Calculated properties

[r2SCAN meta-GGA] Zr6CN2 in No. 162: elongation of the equilibrium crystal shape = 1, particle flatness (Wulff model) = 1.04, proportion of the equilibrium particle surface occupied by the dominant facet type = 56 %, weighted surface energy of the Wulff shape = 1.761 J/m², 5 nm particle formation energy = -0.894 eV atom⁻¹, sphericity of the Wulff shape = 0.91
[r2SCAN meta-GGA] Pd2Au5Zn in No. 99 (remark: with spin-orbit coupling): decomposition energy (negative if stable) = 31 meV per atom